| Crystal | Space group | Case | Method | Remark | Result |
|---|---|---|---|---|---|
| free pair of neutral hydrogen and tantalum atoms | - | lowest electronic state found, relative to the separate atoms | scalar-relativistic MP2 | not checked against measurements; lacks spin-orbit coupling, which matters here | potential energy of interaction with the atoms 1 Å apart 7.930 eV; potential energy of interaction with the atoms 1.1 Å apart 3.947 eV; potential energy of interaction with the atoms 1.2 Å apart 1.393 eV; potential energy of interaction with the atoms 1.3 Å apart -0.219 eV; potential energy of interaction with the atoms 1.4 Å apart -1.215 eV |
| unsupported (101) nanosheet comprising 12 cationic layers of orthorhombic Pca21-Hf₀.₅Zr₀.₅O₂ | - | polar axis c, Hf and Zr in alternate planes, with 1 × (F⁻ added on the positive face and O replaced by F on the negative face) per 37 Å² cell | r2SCAN+rVV10 | not checked against measurements | γ_surf (mean of both faces, relative to the crystal and free HF and H2O at 0 K) 1.3 J/m2; energy above the monoclinic bulk (space group P21/c), with HF and H₂O referenced to the free molecules at 0 K 283.0 meV per cation; energy of the parent bulk crystal relative to the bulk monoclinic (P21/c) phase 38.7 meV per cation; formation energy per surface charge pair from the bare film and HF, with H₂O as byproduct (negative values are favorable) -4.825 eV; vacuum level step across the film (positive-polarization side minus negative-polarization side) -0.30 eV; change in ionization potential relative to the bare film (from the bulk VBM, averaged over both surfaces) 0.50 eV |
| bare W(110) | - | reaction MoO2Cl2 → MoO2Cl* + Cl* at a full inhibitor layer of butylphosphonic acid (bound by BuPO3H2 → PC4H10O3* + ½ H2; 5.4 per nm²), 1.48 nm² cell | optB88-vdW//r2SCAN+rVV10 | not checked against measurements; a product has no bond to the surface, and might desorb; includes a rearrangement of the surface; the inhibitors move aside, over an unknown barrier | ΔE, separated reactants → adsorbed products -0.70 eV |
| substitutional nitrogen impurity (N_O) in amorphous In-Ga-Zn-O of composition In:Ga:Zn = 3:1:1 | - | at an O site originally bonded to Ga at 2.00 Å, In at 2.19 Å, In at 2.32 Å, In at 2.34 Å | HSE06 | a learned potential made the glass; not checked against measurements, and a related check on crystals missed; a single hole may be bound too weakly; one site in one model | donor ionization energy (+/0) 0.67 eV; E_CBM - E(0/−) 0.89 eV; E(+/0) - E_VBM 1.72 eV; acceptor ionization energy (0/−) 1.50 eV |
| reaction SiI₂CH₂CHCH₂* → CH₂CHCH₂* + SiI₂* on Si-terminated MnP-type RhSi(011) (axes b < a < c) | - | - | harmonic transition-state theory on RPBE//rev-vdW-DF2 | the barrier may be far too high, as the path may not begin at the reactant's lowest pose | 200 °C forward rate constant, log10(k/s⁻¹) 7.1; 300 °C forward rate constant, log10(k/s⁻¹) 8.4; 400 °C forward rate constant, log10(k/s⁻¹) 9.3; log10 of the reverse rate coefficient in s⁻¹ per surface site at 300 °C, for unit coverages of the reacting species 5.1 |
| InGaZnO₄ (amorphous) | - | O atom (bonded to 1 Ga and 2 Zn; 3.36 Å from the defect) at interstitial H (charge -1; as a hydroxyl; nearest metals Ga at 2.5 Å, Zn at 2.7 Å, In at 3.0 Å, In at 3.2 Å and Zn at 3.6 Å) | HSE06 on r2SCAN geometries | such values missed their lab check; a learned potential made the glass; metals trap two of the electrons, and in HSE06 such forms are almost never as stable as charge +1; includes a lasting rearrangement of the glass | ¹⁷O NMR quadrupolar coupling parameter C_Q -3.10 MHz |
| IrGe | No. 62 | r2SCAN structure, axes b < a < c | HSE06 + Boltzmann transport with a constant mean free path | not checked against measurements | transverse orbital magnetoresistance Δρ/ρ at Bλ = 100 T nm (averaged over three axes) 0.89 %; transverse orbital magnetoresistance Δρ/ρ at Bλ = 1000 T nm (averaged over three axes) 26 %; three-axis-averaged longitudinal orbital magnetoresistance at Bλ = 100 T·nm 0.47 %; three-axis-averaged longitudinal orbital magnetoresistance at Bλ = 1000 T·nm 14 % |
| gas-phase reaction SiH3(tBu) → SiH2 + isobutane | - | - | r2SCAN-D4//PBE0-D3(BJ) | - | ΔH_298K for the reaction 233.5 kJ mol⁻¹ |
| gas-phase dissociative electron attachment e⁻ + MoCl3(OiPr) → MoCl2(OiPr) + Cl⁻ | - | - | B2GP-PLYP-D3(BJ)//ωB97X-D3(BJ) | not checked against measurements | thermochemical threshold at 0 K -0.02 eV |
| 3C-GaP | - | interstitial chlorine | HSE06 | a lower state may be missing; this method missed its lab check | E(+/−) - E_VBM 1.61 eV; E_CBM - E(+/−) 0.65 eV |
| the gas-phase dissociative ionization e⁻ + C2H5 → CH3 + CH2⁺ + 2 e⁻ | - | parent molecule: ethyl radical | r2SCAN-D4//ωB97X-D3(BJ) | not checked against measurements | thermochemical threshold at 0 K 14.63 eV |
| gaseous Ba(OH)2 | - | name: dihydroxobarium | CCSD(T)//ωB97X-D3(BJ) | not checked against measurements | vertical ionization potential 9.35 eV; adiabatic ionization energy 8.25 eV; vertical electron affinity EA_v 0.27 eV; adiabatic electron affinity (AEA) 0.35 eV; anion vertical electron detachment energy (VEDE) 0.37 eV |